The (100) surface of AlZnCa (Imm2, no. 44) (9.0 Å film) was studied in r²SCAN, where its mean distance to the nearest neighbour equals 2.795 Å, its distance between the film's outermost nuclei equals 7.143 Å and its shortest distance between two atoms equals 2.624 Å.
Within r²SCAN, the (001) surface of Mo₆WNb₂ (C2/m, no. 12) (9.8 Å film) is found to have a mean distance to the nearest neighbour of 2.591 Å, a distance between the film's outermost nuclei of 8.796 Å and a shortest distance between two atoms of 2.496 Å.
Within r²SCAN, the (110) surface of Mo₅W₄ (I4/mmm, no. 139) (13.3 Å film) is found to have a mean distance to the nearest neighbour of 2.683 Å, a distance between the film's outermost nuclei of 11.01 Å and a shortest distance between two atoms of 2.657 Å.
The (110) surface of Pt₂Co₃Fe₅ (P4/mmm, no. 123) (7.7 Å film) was studied in PBEsol, where its mean distance to the nearest neighbour equals 2.435 Å, its distance between the film's outermost nuclei equals 5.997 Å and its shortest distance between two atoms equals 2.340 Å.
Within r²SCAN, the (100) surface of IrCr (Cmmm, no. 65) (11.4 Å film) (remark: doubtful) is found to have a mean distance to the nearest neighbour of 2.497 Å, a distance between the film's outermost nuclei of 11.30 Å and a shortest distance between two atoms of 2.428 Å.
The (100) surface of Mn₄UP₂ (P4₂/mnm, no. 136) (7.0 Å film) was studied in PBEsol (remark: doubtful), where its mean distance to the nearest neighbour equals 2.344 Å, its distance between the film's outermost nuclei equals 6.389 Å and its shortest distance between two atoms equals 2.249 Å.
Within PBEsol, the (001) surface of VCoAs (Pnma) (3.4 Å film) is found to have a mean distance to the nearest neighbour of 2.311 Å, a distance between the film's outermost nuclei of 2.487 Å and a shortest distance between two atoms of 2.275 Å.
A (112̄0)-oriented film of TiTaSi₂ (about 7 Å thick ({110} on the underlying cubic axes), with Ge for the outermost Si) was studied in PBEsol, where its mean distance to the nearest neighbour equals 2.497 Å, its height between the outermost atoms equals 6.065 Å and its distance from a replaced site to the nearest atom of the rest of the film equals 2.601 Å.